Simulation summary

We ran HISS on near-interface N vacancy in Al₂O₃/Al₀.₂₅Ga₀.₇₅N(0001) (4.0 Å inside Al₀.₂₅Ga₀.₇₅N from interface 1, Al₂O₃/Al₀.₂₅Ga₀.₇₅N on the (0001) Ga face) (remark: one site in one model; the same calculation in HSE06 missed its lab check) and found that its transition level above valence band of Al0.25Ga0.75N (+3/+1) is 1.04 eV, its transition level above valence band of Al0.25Ga0.75N (+1/0) is 3.86 eV and its transition level above valence band of Al0.25Ga0.75N (0/-1) is 4.12 eV.
We ran HSE06 on interstitial O near the interface of SiO2 on the polar faces of Al0.25Ga0.75N (0.4 Å into the amorphous SiO2 from interface 2, the N face, (000-1), of Al0.25Ga0.75N against SiO2, bonded to 1 N + 1 Si at charge +1, bonded to 1 Al + 1 Ga + 1 Si at charge -2) (remark: one site in one model; includes a wider rearrangement of the stack; this method missed its lab check) and found that its transition level above valence band of Al0.25Ga0.75N (+1/0) is 0.79 eV, its transition level below conduction band of Al0.25Ga0.75N (+1/0) is 2.93 eV, its transition level above valence band of amorphous SiO2 (+1/0) is 1.65 eV and its transition level below conduction band of amorphous SiO2 (+1/0) is 5.82 eV.
When a Ga vacancy near the interface of Si₃N₄ on polar Al₀.₂₅Ga₀.₇₅N (3.2 Å into the Al₀.₂₅Ga₀.₇₅N from interface 1, the metal face, (0001), of Al₀.₂₅Ga₀.₇₅N against Si₃N₄, site bonded to 4 N) is calculated with HISS (remark: one site in one model; a metastable level in HSE06; the defect moves or rebonds away from this site; includes a wider rearrangement of the stack; a broken-symmetry spin state; the same calculation in HSE06 missed its lab check), the transition level above valence band of Al0.25Ga0.75N (+2/+1) is 0.56 eV.